We ran rev-vdW-DF2 on CC(O)CHC(C)O adsorbed on Al/Cu-terminated η2-CuAl(001) (axes b < c < a) and found that its d_min(C–Cu), adsorbate C to surface Cu is 1.91 Å, its d_min(C–Al), adsorbate C to surface Al is 1.95 Å, its d_min(O–Al), adsorbate O to surface Al is 1.81 Å, its longest intra-adsorbate C-C bond length is 1.50 Å, its maximum C-O bond length within the adsorbate is 1.34 Å and its adsorbate C–H bond length is 1.10 Å.